Simulation summary

* bare W(100), one impact of a neutral 25 eV He atom, incident along the normal, on a line that passes 1.86 Å from W at the top and 1.99 Å from W at the top, slab at 0 K, depths below the host's highest atom, negative above it: r2SCAN molecular dynamics (remark: one trajectory, not a mean) slab KE at t = 456.3 fs 4.18 eV
* bare Si(100), with buckled dimers (p(2×2)), one impact of a neutral 12 eV H atom, incident along the normal, on a line that passes 1.79 Å from Si at the top and 0.84 Å from Si 1.4 Å below the top, slab at 0 K, depths below the host's highest atom, negative above it: r2SCAN molecular dynamics (remark: one trajectory, not a mean) slab KE at t = 0.2 fs 0.00 eV, slab KE at t = 1.5 fs 0.00 eV, slab KE at t = 2.8 fs 0.00 eV, slab KE at t = 4 fs 0.00 eV, slab KE at t = 5.3 fs 0.01 eV, slab KE at t = 6.6 fs 0.03 eV
* bare monoclinic HfO2(-111) slab, one impact of a neutral 5 eV H atom, normally incident, aimed 0.80 Å from O at depth 1.2 Å and 1.59 Å from Hf at depth 1.2 Å, substrate temperature 0 K, depths relative to the highest substrate atom, negative above it: r2SCAN molecular dynamics (remark: the total energy wasn't well conserved; one trajectory, not a mean) slab KE at t = 14.6 fs 0.31 eV, slab KE at t = 17.1 fs 0.29 eV, slab KE at t = 31.1 fs 0.37 eV, slab KE at t = 46.7 fs 0.40 eV, slab KE at t = 87.5 fs 0.99 eV, slab KE at t = 152.1 fs 1.46 eV
* a-Si3N4 with F and NH (rearranged structure), one impact of a neutral 25 eV H atom, impinging normally, impact parameters 1.77 Å (H, 0.7 Å above the top) and 1.30 Å (N, at the top), slab 0 K, depth below the host's uppermost atom, negative if above: r2SCAN molecular dynamics (remark: the total energy wasn't well conserved; one trajectory, not a mean; a learned potential made the glass) slab KE at t = 0.1 fs 0.00 eV, slab KE at t = 1 fs 0.00 eV, slab KE at t = 2 fs 0.00 eV, slab KE at t = 2.9 fs 0.00 eV, slab KE at t = 3.8 fs 0.00 eV, slab KE at t = 4.8 fs 0.02 eV